α-cristobalite SiO₂(101) with single silanols (one OH per surface Si) at 4.9 per nm², reaction O-VOCl2* + H2O → O-VCl2(OH)2* (addition across a double bond; following O-H* + VOCl3 → O-VOCl2* + HCl; the grafted V is bonded to one O of the surface), 1.63 nm² simulation cell by transition-state theory on rev-vdW-DF2//r2SCAN+rVV10 (remark: not checked against measurements) => log10(k/s⁻¹) from the adsorbed state at 300 °C 2.7, log10(k/s⁻¹) from the adsorbed state at 400 °C 4.0
hydrogen-terminated germanium (111) with one Ge-H bond per top-layer atom, etch step (*Ge)GeF3 → *GeF + GeF2(g) (GeF2 leaving), lateral cell size: 1.25 nm² by transition-state theory on HSE06-D3(BJ)//r2SCAN+rVV10 with a ωB97M-V cluster correction (remark: r2SCAN+rVV10 missed its lab check on barriers) => log10(k/s⁻¹) for barrier crossing at 25 °C -6.3, log10(k/s⁻¹) for barrier crossing at 250 °C 2.0, log10(k/s⁻¹) for barrier crossing at 600 °C 6.4
hydrogen-passivated Si(100)-2×1 surface with one H bonded to each dimer Si atom, reaction Si-H* + MgCp2 → Si-C5H5* + MgH(C5H5) (ligand's swap with surface hydrogen), computational cell spanning 1.18 nm^2 by transition-state theory on r2SCAN+rVV10 (remark: not checked against measurements) => log10(k/s⁻¹) from the adsorbed state at 100 °C -8.5, log10(k/s⁻¹) from the adsorbed state at 200 °C -4.0, log10(k/s⁻¹) from the adsorbed state at 300 °C -1.0, log10(k/s⁻¹) from the adsorbed state at 400 °C 1.0
β-Si₃N₄(0001) surface with 6.0 NH₂/nm² and 6.0 NH/nm², reaction N-Zr(NMe2)3* + N2H4 → N-Zr(NMe2)2(NHNH2)* + HNMe2 (co-reactant's ligand exchange; following N-H* + Zr(NMe2)4 → N-Zr(NMe2)3* + HNMe2; the grafted Zr is bonded to one NH and one NH2 of the surface), computational cell spanning 1.50 nm^2 by transition-state theory on RPBE//r2SCAN+rVV10 (remark: r2SCAN+rVV10 missed its lab check on barriers) => log10(k/s⁻¹) from the adsorbed state at 100 °C -3.5, log10(k/s⁻¹) from the adsorbed state at 200 °C 0.0, log10(k/s⁻¹) from the adsorbed state at 300 °C 2.3, log10(k/s⁻¹) from the adsorbed state at 400 °C 3.9
otherwise hydrogen-covered silicon (110) surface, reaction F* + H* → HF(g) (recombinative desorption) at two top atoms that face each other across a trough (Si-F and Ge-H), 1.25 nm² simulation cell by transition-state theory on HSE06-D3(BJ)//r2SCAN+rVV10 with a ωB97M-V cluster correction (remark: r2SCAN+rVV10 missed its lab check on barriers; the products lie above the transition state; the saddle may be that of another motion) => log10 of the rate constant in s⁻¹ at 400 °C -8.1, log10 of the rate constant in s⁻¹ at 600 °C -3.1, log10 of the rate constant in s⁻¹ at 800 °C 0.1, log10 of the rate constant in s⁻¹ at 1000 °C 2.2